DFT results

With HSE06 (partly with r2SCAN force constants) + T-matrix and Boltzmann transport, we obtain for interstitial Si in bixbyite In2O3 (Ia-3) (charge +4, no free-carrier scattering, 1e20 defects/cm³) (remark: the same calculation in r2SCAN missed its lab check on dopants that give free carriers; the defect's scattering is probably a little low) a LTC at 300 K with the defect modelled as massless and altering only the interatomic force constants of 8.18 W m⁻¹ K⁻¹.

With BEEF-vdW on rescaled rev-vdW-DF2 geometries, we obtain for Cu substituting for one Ti atom 0.2 Å below the (100) surface of TiN (remark: the same calculation in rev-vdW-DF2 missed its lab check on pure metals) a substitutional energy of Cu at the Ti site (μ_Cu and μ_Ti from the pure solids) of 4.05 eV and an E_segr from a like site at 4.2 Å depth to this site (negative if exothermic) of -0.46 eV.

With r2SCAN+rVV10, we obtain for the reaction B-O + H2 → B-H + H-O of one molecule with one B-O bond in amorphous Si30B8O72 (borosilicate glass, 4 B : 15 Si) (at one 1.36 Å bond picked as typical, with the attacked B bonded to 3 O, and the leaving O to 1 B and 1 Si at an angle of 125° to the bond, at the transition state) (remark: the glass is a bond-switching model; the attacked bond doesn't fully break) a partial-Hessian imaginary frequency (remaining host atoms fixed) of 1267 1/cm, a B···O separation of the attacked centre and the leaving atom of 1.58 Å, a distance between the attacked B and the attacking H of the molecule of 1.36 Å, an interatomic distance between the reacting molecule's attacking H and the migrating H of 1.09 Å and a d(O_leaving–H_transferred) of 1.20 Å.

Calculations on vacancy-mediated Rh diffusion in TiSi (titanium monosilicide) (Pnma) (on Si's site, paired with a vacancy of Si, axes b < c < a) with DFT (r2SCAN) (remark: this method missed its lab check; an upper bound) yield a diffusion activation energy at constant vacancy concentration of 1.93 eV.

With DFT (r2SCAN), we obtain for an O atom (neighbours Zn at 1.92 Å (which has 4 O), In at 2.05 Å (5 O), In at 2.13 Å (6 O); 3.24 Å from the defect) at an O vacancy holding one H (charge 0; as H on metal; the missing O was bonded to 1 In, 1 Ga and 2 Zn; nearest metals Ga at 2.0 Å, In at 2.1 Å, Zn at 2.1 Å, Ga at 2.9 Å and Zn at 3.3 Å) in amorphous InGaZnO4 (cooled at 3 K/ps) (remark: a learned potential made the glass; this form is never the stable one in HSE06) a s-orbital spin population in the atom's PAW sphere of 0.004 electrons and a p spin population ρ_p inside the atom's PAW sphere of 0.082 electrons.

Calculations on the reaction AlMe2* → AlMe* + Me* (further dissociation; following AlMe3 → AlMe2* + Me*; the grafted Al is bonded to two O of the surface) on bare anatase TiO2(101) (1.16 nm² cell) with r2SCAN+rVV10 (remark: not checked against measurements) yield a Δ_rE of 0.57 eV and a reaction energy into the product at the optimal site identified of 0.20 eV.

Calculations on the reaction Ni(acac)2* → Ni(acac)* + acac* on Al/Ni-terminated NiAl(110) precovered with 7.3 CH3 per nm² (1.64 nm² cell, acac: acetylacetonate) with optB88-vdW//rev-vdW-DF2 (remark: the same calculation in rev-vdW-DF2 missed its lab check on clean surfaces' barriers; the layer rearranges into a higher form than its reference, and a lower one may exist; getting through the layer probably has a higher barrier; DFT didn't follow the whole path; it binds differently on the clean surface; the clean surface's value is doubtful) yield a difference in gas-referenced transition-state energy between the covered and clean surfaces (covered − clean) of 0.96 eV.

Calculations on an In atom (bonded to 6 O; 2.71 Å from the defect) at interstitial H (charge +1; as a hydroxyl; nearest metals In at 2.6 Å, In at 2.7 Å, In at 2.7 Å, Zn at 2.8 Å and In at 2.9 Å) in a-In-Zn-O (cation ratio In:Zn = 2:1) with DFT (r2SCAN) (remark: such values missed their lab check, which had only other elements; a learned potential made the glass; includes a lasting rearrangement of the glass) yield a ¹¹⁵In nuclear quadrupole coupling constant (C_Q) of 99 MHz and a quadrupolar asymmetry parameter η_Q of 0.76.